| compound | space group | system | method | remark | result |
|---|---|---|---|---|---|
| Si2 Ta1 | P6222 | Cl in an interstitial position, 1 bar Cl2 atmosphere, in the absence of compound formation | PBEsol on rescaled r2SCAN geometries | not checked against measurements | log₁₀ ceq (dissolved Cl atoms per host atom, T = 100 °C) -89.7; log₁₀ ceq (dissolved Cl atoms per host atom, T = 400 °C) -51.7; log₁₀ ceq (dissolved Cl atoms per host atom, T = 800 °C) -34.0 |
| monoclinic HfO2 | P21/c | H in an interstitial position adjacent to an In-for-Hf substitution, charge +1, spin 1/2, about C1 symmetry, nucleus: O with 3 Hf at 2.17 to 2.27 Å and 1 In at 2.19 Å, 2.61 Å from the atom with the most spin | r2SCAN on HSE06 geometries | in a test radical the isotropic part was over 25% off the all-electron value | ¹⁷O hyperfine coupling (Axx + Ayy + Azz)/3 -2.62 MHz; anisotropic part b of the ¹⁷O hyperfine interaction (A∥ = a_iso + 2b) -4.73 MHz |
| sphalerite (ZnS) | - | P-for-S substitution, total spin moment of 1 μB in the +2 charge state and 0 μB in the +1 charge state | HISS | one charge is never the lowest (negative U); the carrier changes its orbital on the way; such barriers missed their lab check, and real ones can be far lower | hole capture barrier Eb (classical, CCD, initial charge state q = +1) 0.06 eV; hole capture barrier from Marcus theory (initial charge state +1) 0.07 eV |
| near-interfacial V_Ge center in a GeO2-on-Ge(001) stack | - | Δz = 7.9 Å into Ge from interface 1, site with coordination 4 (all Ge) | DFT-HSE06 | one site in one model; not converged with the cell's size; this method missed its lab check | thermodynamic transition level ε(0/-1) relative to the Ge valence band maximum 0.05 eV; depth of the (0/-1) transition level below the Ge conduction band edge 0.62 eV; Fermi level above the amorphous GeO2 VBM at which charge states 0 and -1 have equal formation energy 3.57 eV; separation between the amorphous GeO2 conduction-band edge and the 0/-1 trap level, EC − Et 1.62 eV; thermodynamic transition level ε(-1/-2) relative to the Ge valence band maximum 0.18 eV; depth of the (-1/-2) transition level below the Ge conduction band edge 0.49 eV |